tetragonal RuTiSr₂O₆ [P4/mmm, #123], (100) in-plane biaxial strain of +1.2% by GGA-PBEsol → DOS within ~0.2 eV of E_F 0.362 states/eV per atom, spin polarization around the Fermi energy 11.74 %, largest on-site spin moment 0.279 Bohr magnetons
tetragonal Cu₂AgNi [I-4m2, #119], -2.4% axial strain in the [110] direction by DFT-LDA → DOS within ~0.2 eV of E_F 0.458 states/eV per atom, mean Fermi velocity ⟨v_F⟩ 5.980 10⁵ m/s, ΔE vs. the undeformed cell 4.093 meV per atom, uniaxial stress (+ tensile, − compressive) -4.772 GPa
rhombohedral AsNi₂SbO₆ [R3m, #160], keeping the AsMn₂SbO₆ lattice by GGA-PBE (remark: doubtful) → DOS within ~0.2 eV of E_F 0.222 states/eV per atom, spin polarization around the Fermi energy -72.02 %, largest on-site spin moment 1.393 Bohr magnetons
cubic ZrSe₂ [Fm-3m, #225] by GGA-PBEsol (remark: doubtful) → DOS within ~0.2 eV of E_F 0.498 states/eV per atom
orthorhombic TiMoCSn [Pmm2, #25] by DFT-LDA → DOS within ~0.2 eV of E_F 1.093 states/eV per atom, mean Fermi velocity ⟨v_F⟩ 2.291 10⁵ m/s
rhombohedral NiCo₃Si₄ [R3, #146], (11-20) in-plane biaxial strain of +2% by DFT-LDA → DOS within ~0.2 eV of E_F 0.403 states/eV per atom, ΔE vs. the undeformed cell 10.90 meV per atom, average of the two in-plane principal stresses (tension taken as positive) 8.072 GPa
delta-SnAu [P6₃/mmc, #194], (10-10) in-plane biaxial strain of +1% by r²SCAN → DOS within ~0.2 eV of E_F 0.311 states/eV per atom, mean Fermi velocity ⟨v_F⟩ 11.82 10⁵ m/s, average of the two in-plane principal stresses (tension taken as positive) 0.650 GPa
orthorhombic AgMo [Cmmm, #65], +2.4% (010) biaxial strain, out-of-plane dimension fixed by WC → DOS within ~0.2 eV of E_F 0.728 states/eV per atom, mean Fermi velocity ⟨v_F⟩ 5.327 10⁵ m/s
monoclinic WPdSe₄ [P2/m, #10] by vdW-DF-cx → DOS within ~0.2 eV of E_F 0.586 states/eV per atom
TaWS2Se2 [P3m1], -1.5% biaxial strain in the (0001) plane by r²SCAN+rVV10 (remark: doubtful: the average over energy may be far from the value at the Fermi level itself, and can even change the other way) → DOS within ~0.2 eV of E_F 0.413 states/eV per atom
hexagonal InTaS₂ [P-6m2, #187], +1% axial strain in the [1-100] direction by AM05 → DOS within ~0.2 eV of E_F 0.314 states/eV per atom, mean Fermi velocity ⟨v_F⟩ 5.099 10⁵ m/s
orthorhombic ordered TaAs₀.₅P₀.₅ [Imm2, #44], (100) in-plane biaxial strain of +0.8% by GGA-PBE (remark: doubtful: the k-mesh, or the interpolation on it, may be too coarse) → DOS within ~0.2 eV of E_F 0.132 states/eV per atom
Ba3Hf3Al2 [P-4m2], at 3 GPa by WC → DOS within ~0.2 eV of E_F 1.193 states/eV per atom
orthorhombic HfTaTi₂Si₄ [Pmmm, #47], (001) in-plane biaxial strain of +1% by GGA-PBE → DOS within ~0.2 eV of E_F 0.583 states/eV per atom, ΔE vs. the undeformed cell 1.323 meV per atom, average of the two in-plane principal stresses (tension taken as positive) 1.450 GPa
tetragonal Nb₂CN [P4/mmm, #123], (001) in-plane biaxial strain of -1% by DFT-LDA → DOS within ~0.2 eV of E_F 0.434 states/eV per atom, mean Fermi velocity ⟨v_F⟩ 7.751 10⁵ m/s
trigonal TaSi₄C₅ [P3m1, #156], (0001) in-plane biaxial strain of -0.75% by GGA-PBEsol → DOS within ~0.2 eV of E_F 0.298 states/eV per atom, ΔE vs. the undeformed cell 2.185 meV per atom, average of the two in-plane principal stresses (tension taken as positive) -3.988 GPa
hexagonal PdIrMn₆ [P-6m2, #187] by r²SCAN (remark: doubtful) → DOS within ~0.2 eV of E_F 0.721 states/eV per atom
rhombohedral PbGePBi [R3m, #160] by r²SCAN → DOS within ~0.2 eV of E_F 0.359 states/eV per atom, mean Fermi velocity ⟨v_F⟩ 7.336 10⁵ m/s
monoclinic ordered Hf₀.₇₅Zr₀.₂₅N [C2/m, #12], -1.5% axial strain in the [010] direction by GGA-PBEsol → DOS within ~0.2 eV of E_F 0.297 states/eV per atom, ΔE vs. the undeformed cell 3.151 meV per atom, uniaxial stress (+ tensile, − compressive) -5.665 GPa
rhombohedral ordered EuSe₀.₅Te₀.₅ [R-3m, #166], (0001) in-plane biaxial strain of -0.8% by GGA-PBE (remark: doubtful) → DOS within ~0.2 eV of E_F 0.642 states/eV per atom, spin polarization around the Fermi energy 85.54 %
cubic GaAg [Pm-3m, #221], keeping the IrGa lattice by r²SCAN → DOS within ~0.2 eV of E_F 0.308 states/eV per atom, mean Fermi velocity ⟨v_F⟩ 10.52 10⁵ m/s
PbGe [F-43m], on the lattice of SnGe by AM05 → DOS within ~0.2 eV of E_F 0.127 states/eV per atom
MnCoAs4 [P2/m], +2% biaxial strain in the (001) plane by revPBE → DOS within ~0.2 eV of E_F 0.437 states/eV per atom, spin polarization around the Fermi energy -65.70 %, largest on-site spin moment 0.712 Bohr magnetons
cubic LaTe [Fm-3m, #225], keeping the LaSe lattice by PW91 → DOS within ~0.2 eV of E_F 0.581 states/eV per atom, mean Fermi velocity ⟨v_F⟩ 7.415 10⁵ m/s
trigonal PtTiSe₂Te₂ [P-3m1, #164], under 1 GPa pressure by r²SCAN+rVV10 → DOS within ~0.2 eV of E_F 0.475 states/eV per atom, spin polarization around the Fermi energy 61.92 %, largest on-site spin moment 0.328 Bohr magnetons
orthorhombic ZrTa₂HfSi₄ [Pmm2, #25] by GGA-PBEsol → DOS within ~0.2 eV of E_F 0.432 states/eV per atom
Ta2Nb3C5 [R-3m] by r²SCAN+D3(BJ)-ATM → DOS within ~0.2 eV of E_F 0.339 states/eV per atom
rutile WO₂ [P4₂/mnm, #136], keeping the IrO₂ lattice by rev-vdW-DF2 → DOS within ~0.2 eV of E_F 0.891 states/eV per atom
orthorhombic GaInNSb [Pmc2₁, #26], +1% axial strain in the [001] direction by r²SCAN → DOS within ~0.2 eV of E_F 0.097 states/eV per atom, ΔE vs. the undeformed cell 0.847 meV per atom, uniaxial stress (+ tensile, − compressive) 1.290 GPa
Fe2PtNi [P2/m] by WC → DOS within ~0.2 eV of E_F 0.892 states/eV per atom, spin polarization around the Fermi energy -60.68 %, largest on-site spin moment 2.868 Bohr magnetons
monoclinic MoHfTi₂C₄ [P2/m, #10], +3.6% axial strain in the [001] direction by GGA-PBE → DOS within ~0.2 eV of E_F 0.401 states/eV per atom, ΔE vs. the undeformed cell 19.12 meV per atom, uniaxial stress (+ tensile, − compressive) 15.36 GPa
hexagonal WP [P6₃mc, #186] by DFT-LDA → DOS within ~0.2 eV of E_F 0.648 states/eV per atom, mean Fermi velocity ⟨v_F⟩ 4.482 10⁵ m/s